DFT results

Crystal	Case	Functional	Remark	Result
amorphous oxide with a metal composition of In:Ga:Zn = 1:4:1	O atom (bonded to 1 In, 1 Ga and 2 Zn; 3.33 Å from the defect) at an O vacancy holding two H (charge 0; as two H on metals; the missing O was bonded to 3 Ga; nearest metals Ga at 1.8 Å, Ga at 2.0 Å, Ga at 2.4 Å, Ga at 2.8 Å and Zn at 3.2 Å)	HSE06 on r2SCAN geometries	such values missed their lab check; a learned potential made the glass	quadrupole coupling C_Q of ¹⁷O -3.07 MHz
amorphous oxide with a metal composition of In:Ga:Zn = 3:1:1	O atom (bonded to 4 In; 3.12 Å from the defect) at an O vacancy holding two H (charge +2; as one H on metal and a hydroxyl; the missing O was bonded to 1 In and 3 Zn; nearest metals In at 2.0 Å, Zn at 2.1 Å, Zn at 2.3 Å, Zn at 2.8 Å and Zn at 3.1 Å)	HSE06 on r2SCAN geometries	such values missed their lab check; a learned potential made the glass	quadrupole coupling C_Q of ¹⁷O -2.65 MHz
low-density a-InGaZnO<sub>4</sub> (ρ = 4.75 g/cm³)	O atom (bonded to 2 In and 1 Zn; 3.37 Å from the defect) at interstitial H (charge -1; as H on metal; nearest metals Zn at 1.7 Å, In at 1.9 Å, In at 3.4 Å, Zn at 3.5 Å and Ga at 3.5 Å)	r²SCAN	such values missed their lab check; a learned potential made the glass; usually not the lowest form at this charge; includes a lasting rearrangement of the glass	quadrupole coupling C_Q of ¹⁷O 3.15 MHz; field-gradient asymmetry η 0.57
amorphous oxide with a metal composition of In:Ga:Zn = 1:1:4	O atom (bonded to 2 Ga and 1 Zn; to 2 Ga and 2 Zn without the defect; 3.69 Å from the defect) at an O vacancy (charge +2; the missing O was bonded to 1 In, 1 Ga and 2 Zn; nearest metals Ga at 2.0 Å, Zn at 2.1 Å, Zn at 2.6 Å, In at 2.7 Å and Zn at 3.2 Å)	HSE06 on r2SCAN geometries	such values missed their lab check; a learned potential made the glass; includes a lasting rearrangement of the glass	quadrupole coupling C_Q of ¹⁷O 5.04 MHz
am-In<sub>2</sub>O<sub>3</sub>	O atom (bonded to 3 In at 2.04 to 2.09 Å), defect-free quenched configuration #1	HSE06 on r2SCAN geometries	such values missed their lab check; a learned potential made the glass	quadrupole coupling C_Q of ¹⁷O 3.99 MHz
amorphous oxide with a metal composition of In:Ga:Zn = 2:1:2	O atom (bonded to 2 In, 1 Ga and 1 Zn; 3.82 Å from the defect) at interstitial H (charge -1; as a hydroxyl; nearest metals Zn at 2.6 Å, In at 2.7 Å, In at 2.7 Å, Zn at 2.9 Å and In at 2.9 Å)	r²SCAN	such values missed their lab check; a learned potential made the glass; it may ionize in a larger cell; metals trap two of the electrons, and in HSE06 such forms are almost never as stable as charge +1	quadrupole coupling C_Q of ¹⁷O -1.68 MHz; field-gradient asymmetry η 0.23
amorphous In-Ga-Zn oxide (In:Ga:Zn = 2:1:1)	O atom (bonded to 1 In, 1 Ga and 1 Zn; 2.76 Å from the defect) at an O vacancy (charge 0; the missing O was bonded to 2 In, 1 Ga and 1 Zn; nearest metals Ga at 1.7 Å, In at 2.0 Å, In at 2.2 Å, Zn at 2.2 Å and Zn at 3.1 Å)	HSE06 on r2SCAN geometries	such values missed their lab check; a learned potential made the glass; it may ionize in a larger cell	quadrupole coupling C_Q of ¹⁷O 5.37 MHz
amorphous Ga-Zn oxide (Ga:Zn = 1:5)	O atom (bonded to 3 Zn at 1.93 to 1.96 Å), defect-free, quenched sample 1	r²SCAN	such values missed their lab check; a learned potential made the glass	quadrupole coupling C_Q of ¹⁷O 4.32 MHz; field-gradient asymmetry η 0.58
amorphous In-Ga-Zn oxide (In:Ga:Zn = 4:2:3)	O atom (bonded to 2 In, 1 Ga and 1 Zn; 2.42 Å from the defect) at an O vacancy holding two H (charge +2; as one H on metal and a hydroxyl; the missing O was bonded to 3 In and 1 Zn; nearest metals In at 2.0 Å, Zn at 2.1 Å, In at 2.3 Å, In at 2.7 Å and Ga at 3.1 Å)	LAK on r2SCAN geometries	such values missed their lab check; a learned potential made the glass	quadrupole coupling C_Q of ¹⁷O -2.45 MHz
amorphous In-Ga-Zn oxide (In:Ga:Zn = 1:3:6)	O atom (bonded to 1 In, 1 Ga and 2 Zn at 1.84 to 2.19 Å), defect-free, quenched sample 1	r²SCAN	such values missed their lab check; a learned potential made the glass; the sign means little, as η is near 1	quadrupole coupling C_Q of ¹⁷O -3.76 MHz; field-gradient asymmetry η 0.98
amorphous oxide with a metal composition of In:Ga:Zn = 3:1:2	O atom (neighbours Zn at 1.79 Å (which has 3 O), In at 2.06 Å (5 O), In at 2.06 Å (5 O); 3.19 Å from the defect) at an O vacancy (charge +2; the missing O was bonded to 2 In, 1 Ga and 1 Zn; nearest metals In at 2.1 Å, In at 2.3 Å, Ga at 2.4 Å, Zn at 2.9 Å and Ga at 3.3 Å)	r²SCAN	such values missed their lab check; a learned potential made the glass; includes a lasting rearrangement of the glass	quadrupole coupling C_Q of ¹⁷O 5.26 MHz; field-gradient asymmetry η 0.27
amorphous In-Zn oxide (In:Zn = 2:1)	O atom (bonded to 3 In and 1 Zn; 3.34 Å from the defect) at interstitial H (charge +1; as a hydroxyl; nearest metals Zn at 2.4 Å, In at 2.7 Å, In at 2.7 Å, Zn at 2.8 Å and In at 2.9 Å)	r²SCAN	such values missed their lab check; a learned potential made the glass; includes a lasting rearrangement of the glass	quadrupole coupling C_Q of ¹⁷O 3.70 MHz; field-gradient asymmetry η 0.42
amorphous In-Ga mixed oxide with a molar In-to-Ga ratio of 1:1	O atom (bonded to 1 In and 2 Ga; 2.73 Å from the defect) at an O vacancy (charge +2; the missing O was bonded to 3 In and 1 Ga; nearest metals Ga at 2.0 Å, In at 2.3 Å, In at 2.5 Å, In at 2.7 Å and In at 3.3 Å)	HSE06 on r2SCAN geometries	such values missed their lab check; a learned potential made the glass	quadrupole coupling C_Q of ¹⁷O 4.19 MHz
amorphous In-Zn mixed oxide with a molar In-to-Zn ratio of 1:1	O atom (bonded to 4 In; 2.57 Å from the defect) at an O vacancy holding one H (charge +1; as H on metal; the missing O was bonded to 3 In and 1 Zn; nearest metals Zn at 2.0 Å, In at 2.2 Å, In at 2.2 Å, In at 2.7 Å and Zn at 3.3 Å)	HSE06 on r2SCAN geometries	such values missed their lab check; a learned potential made the glass	quadrupole coupling C_Q of ¹⁷O 2.80 MHz
amorphous In-Ga oxide (In:Ga = 1:2)	O atom (bonded to 1 In and 2 Ga at 1.84 to 2.19 Å), defect-free, quenched sample 2	HSE06 on r2SCAN geometries	such values missed their lab check; a learned potential made the glass	quadrupole coupling C_Q of ¹⁷O 5.12 MHz
amorphous In-Ga mixed oxide with a molar In-to-Ga ratio of 2:1	O atom (bonded to 4 In at 2.10 to 2.34 Å), defect-free quenched configuration #1	r²SCAN	such values missed their lab check; a learned potential made the glass	quadrupole coupling C_Q of ¹⁷O -2.00 MHz; field-gradient asymmetry η 0.78
amorphous oxide with a metal composition of In:Ga:Zn = 1:3:2	O atom (bonded to 1 In, 1 Ga and 2 Zn at 1.89 to 2.23 Å), defect-free quenched configuration #7	HSE06 on r2SCAN geometries	such values missed their lab check; a learned potential made the glass	quadrupole coupling C_Q of ¹⁷O 3.05 MHz
amorphous oxide with a metal composition of In:Ga:Zn = 3:2:1	O atom (bonded to 2 In and 2 Zn; 3.02 Å from the defect) at an O vacancy holding two H (charge 0; as two H on metals; the missing O was bonded to 2 In, 1 Ga and 1 Zn; nearest metals Zn at 1.9 Å, Ga at 2.1 Å, In at 2.5 Å, In at 3.1 Å and In at 3.6 Å)	r²SCAN	such values missed their lab check; a learned potential made the glass	quadrupole coupling C_Q of ¹⁷O 1.58 MHz; field-gradient asymmetry η 0.89
amorphous oxide with a metal composition of In:Ga:Zn = 2:2:1	O atom (bonded to 2 In and 1 Ga; 3.53 Å from the defect) at interstitial H (charge -1; as a hydroxyl; nearest metals Zn at 2.5 Å, Ga at 2.5 Å, In at 2.7 Å, Ga at 2.8 Å and Ga at 2.8 Å)	LAK on r2SCAN geometries	such values missed their lab check; a learned potential made the glass; metals trap two of the electrons, and in HSE06 such forms are almost never as stable as charge +1	quadrupole coupling C_Q of ¹⁷O -3.29 MHz
amorphous In-Zn mixed oxide with a molar In-to-Zn ratio of 1:5	O atom (bonded to 4 Zn at 1.86 to 2.05 Å), defect-free quenched configuration #2	r²SCAN	such values missed their lab check; a learned potential made the glass	quadrupole coupling C_Q of ¹⁷O -2.73 MHz; field-gradient asymmetry η 0.40
amorphous oxide with a metal composition of In:Ga:Zn = 1:1:2	O atom (bonded to 2 In and 2 Zn; 3.57 Å from the defect) at an O vacancy holding one H (charge +1; as H on metal; the missing O was bonded to 2 In and 2 Zn; nearest metals Zn at 1.8 Å, In at 2.1 Å, In at 2.3 Å, Zn at 2.5 Å and In at 3.1 Å)	HSE06 on r2SCAN geometries	such values missed their lab check; a learned potential made the glass	quadrupole coupling C_Q of ¹⁷O -1.73 MHz